Calculated properties

NbWTi₂O₈ (Immm, no. 71); DFT-PBE (remark: doubtful: it includes the strain energy of another functional's geometry); mixing energy relative to WTiO₄ and NbTiO₄ in the Cmmm structure -0.671 meV/atom
SnGe₂SeTe₂ (Cm, no. 8), neutral germanium-on-tin antisite defect (Ge_Sn), 24-atom cell, μ_i = μ_i(pure element); DFT-r2SCAN; E_f 0.5 eV
ordered Sc₀.₅Al₀.₅N (R3m, no. 160), (11-20) surface plane, film thickness 8.2 Å; rSCAN (remark: doubtful: it includes the strain energy of another functional's geometry); surface energy per unit area 1.6 J/m²
Sc2AlN3 (P-3m1), neutral Sc vacancy (site 3 of 3), 48-atom cell; DFT (LDA); total magnetization of the cell 0.934 μB; maximum site-projected spin moment 0.080 μB
RuIrSi₄ (P4/mmm, no. 123), iron-for-ruthenium substitution (Fe_Ru), sublattice concentration 1/4; DFT-PBEsol; electronic density of states near the Fermi level (within about 0.4 eV) 0.537 states/eV per atom
Si₃Ge₂Sn (P3m1, no. 156); DFT (LDA); computed HOMO-LUMO gap 0.143 eV
ordered PtNi₃Ge₀.₅Si₁.₅ (Pm, no. 6), neutral vacant platinum site (Va_Pt) (next to 7 Ni, 1 Pt and 5 Si), calculated in a cell of 24 atoms; DFT (LDA) (remark: doubtful: the average over energy may be far from the value at the Fermi level itself, and can even change the other way); electronic density of states near the Fermi level (within about 0.4 eV) 0.389 states/eV per atom
ordered In₀.₂₅Ga₀.₂₅Al₀.₅Sb (P222, no. 16); DFT-r2SCAN (remark: doubtful: it includes the strain energy of another functional's geometry); formation energy from the elements 0.1 eV/atom
ordered Ge₀.₁₂₅Si₀.₈₇₅ (Cm, no. 8); DFT-PBEsol; atomic volume 20 A^3/atom
columbium (Nb), (110) surface plane, film thickness 9.4 Å; DFT-PBE; surface energy per unit area 2.1 J/m² [lab value: Nb (Im-3m): mean surface energy = 2.1 J/m² (high temperature, printed temperature unit doubtful)]
nickel ditelluride (NiTe₂) (Pa-3, no. 205), chromium-for-nickel substitution (Cr_Ni), sublattice concentration 1/8; DFT-r2SCAN (remark: doubtful: the moment doesn't fit the electron count, so bands are partly filled on this k-mesh); total magnetization of the cell 4.448 μB; maximum site-projected spin moment 3.392 μB
Fe2CoNi (P4/mmm); PET-OMat-S (machine-learned potential); bulk modulus 152 GPa